Simulation summary

hcp Gd
functional: r2SCAN0
modulus of elasticity in shear (isotropic): 29.0 GPa
aggregate Young's modulus: 69.7 GPa
effective isotropic Poisson ratio: 0.203
elastic tensor component C11: 91.5 GPa
elastic tensor component C12: 23.8 GPa
elastic tensor component C13: 12.6 GPa
measured: shear modulus = 23.3 GPa (polycrystal, 300 K), Young's modulus = 54.8 GPa (hexagonal), Poisson's ratio = 0.254 (hcp), C11 = 66.7 GPa (α, hcp, single crystal, 298 K, adiabatic), C12 = 24.99 GPa (hexagonal, single crystal, 298 K), C13 = 20.7 GPa (hexagonal, single crystal, 298 K)

Y-124 (Ba2YCu4O8)
functional: r2SCANh
modulus of elasticity in shear (isotropic): 48.1 GPa
aggregate Young's modulus: 127 GPa
effective isotropic Poisson ratio: 0.321
elastic tensor component C11: 295 GPa
elastic tensor component C12: 74.0 GPa
elastic tensor component C13: 112 GPa